Calculated properties

We ran transition-state theory on r2SCAN+rVV10 on the reaction Ti-O + CH3OH → Ti-OCH3 + H-O of one molecule with one Ti-O bond in TiO2 (amorphous) (one typical bond, r = 1.96 Å, θ(Ti–O–Ti) = 99°/102° to it, nearest neighbors of attacked Ti: 6 O, of leaving O: 3 Ti) (remark: not checked against measurements; a learned potential made the glass; other bonds change too; may be several orders of magnitude too high; the search is unsure in glasses with a metal; rough, as the saddle's unstable mode wasn't resolved; the attacked bond doesn't fully break; no tunnelling or back reaction) and found that its log10 per-bond rate (s⁻¹, equilibrated with 1 bar of gas, 25 °C) is -62.1. We ran DFT-r2SCAN on a free-standing [110] NW (diameter 1.04 nm) of cubic tantalum carbide (TaC) in No. 225 (periodic Ta12C12 cell of 24 atoms, current parallel to the wire, at 300 K) (remark: not checked against measurements; another spin state competes) and found that its ballistic conductance G_b is 4.86 G₀, its conductance per unit cross-section in the ballistic limit is 0.445 ×10¹⁵ S/m², its per-area ballistic conductance ratio (G/A)/(G/A)_bulk is 0.415 and its electrical conductivity normalized to the bulk value for the same constant relaxation time is 0.184. When Si2Cl6* → SiCl2SiCl3* + Cl* on the Si-terminated Mo3Si(110) surface with 3.0 CO/nm² preadsorbed (slab cell with a surface area of 1.35 nm²) is calculated with RPBE//rev-vdW-DF2 (remark: any barrier to entering the layer is left out; DFT didn't follow the whole path), the apparent activation energy relative to the gas-phase reactant is 1.20 eV. When an O atom (bonded to 1 Si at 1.57 Å and 1 Al at 1.90 Å with an angle of 151°; bonded to the added Si; 0.4 Å into the amorphous Al2O3 from the interface) at a Ga dangling bond (backed by two As and one O) with Si in place of the Ga (charge +2; 0.9 Å into the In0.5Ga0.5As from the interface) in a stack of overlayer of Al2O3 on (001)-oriented In0.5Ga0.5As terminated by cations is calculated with r2SCAN ΔSCF on HSE06 geometries (remark: atoms' shifts narrowly missed their lab check; one small model of the interface; the alloy is an ordered stand-in; includes a wider rearrangement of the stack; the defect has rebonded away from its first site), the ΔBE(O 1s) vs. the interior mean of defect-free amorphous Al2O3 is 0.36 eV. We ran HSE06+D3(BJ)//r2SCAN+rVV10 on the In adatom on single-layer 1T-PtSe2 (remark: the same calculation in r2SCAN+rVV10 missed its lab check on metal adatoms; D3's coefficients switch near this geometry; may depend on the cell and k-mesh) and found that its adatom adsorption energy, E_ads = E(slab+atom) − E(slab) − E(atom) is -1.824 eV. When the band of the Si-O stretch of O bonded to Hf and Si (mixed with the C-C stretch of CH3 bonded to C; the higher in wavenumber of 2 such; one mode per cell) at the reacting site before the step (O)2Hf(NEtMe)2* + H2O → (O)2Hf(NEtMe)(OH)* + HNEtMe (earlier: Hf(NEtMe)4 binds at O-H and loses NEtMe as HNEtMe, then the grafted group loses NEtMe as HNEtMe to another O-H) on a-SiO2 with 4.1 surface OH sites per nm² (1.5 nm² per periodic cell) is calculated with DFT-PBEsol (remark: not checked against measurements; one small patch, and a learned potential made the glass; rough, from few k-points), the sum of the two in-plane components of the infrared intensity per cell is 96 km/mol. When an O atom (bonded to 2 In and 2 Zn; 3.15 Å from the defect) at an O vacancy holding one H (charge -1; as H on metal; the missing O was bonded to 3 In and 1 Zn; nearest metals In at 2.0 Å, In at 2.0 Å, Zn at 2.3 Å, In at 2.5 Å and In at 3.7 Å) in amorphous In-Ga-Zn oxide (In:Ga:Zn = 5:1:3) is calculated with LAK on r2SCAN geometries (remark: such values missed their lab check; a learned potential made the glass; it may ionize in a larger cell; metals trap two of the electrons, and in HSE06 such forms are almost never as stable as charge +1; the sign means little, as η is near 1), the ¹⁷O quadrupolar coupling constant C_Q is -2.28 MHz. We ran DFT-r2SCAN on a freestanding 1.1 nm thick membrane with (110) surface orientation, made of tetragonal Os-Al compound Os2Al3 in No. 139 (5-layer slab at 300 K, current in the [1-1-1] direction) (remark: not checked against measurements) and found that its width-normalised ballistic conductance for a chemical potential shift of -0.2 eV is 5.84 G₀/nm, its width-normalised ballistic conductance for a chemical potential shift of -0.1 eV is 6.93 G₀/nm, its width-normalised ballistic conductance for a chemical potential shift of +0.1 eV is 5.74 G₀/nm and its width-normalised ballistic conductance for a chemical potential shift of +0.2 eV is 5.07 G₀/nm.